[HSE06-D3(BJ)//r²SCAN+rVV10 with a CCSD(T) cluster correction] α-cristobalite SiO2(101) with 4.9 single silanols per nm², reaction O-SnCl3* + NH3 → O-SnCl2(NH2)* + HCl (co-reactant's ligand exchange; following O-H* + SnCl4 → O-SnCl3* + HCl; the grafted Sn is bonded to one O of the surface), 1.63 nm² cell (remark: r2SCAN+rVV10 missed its lab check on barriers; a lower path may exist): activation barrier (from the adsorbed state) = 1.48 eV, transition-state energy (relative to the separated reactants) = 0.18 eV, reverse barrier (from the adsorbed products) = 0.13 eV, overall barrier (largest rise from any state to a later one, desorption included) = 1.75 eV